revPBE predicts that monoclinic Ta5Sb3As (Cm) (remark: doubtful: it includes the strain energy of another functional's geometry) has a mixing enthalpy with respect to I4/m Ta5As4 and I4/m Ta5Sb4 of 4.557 meV per atom.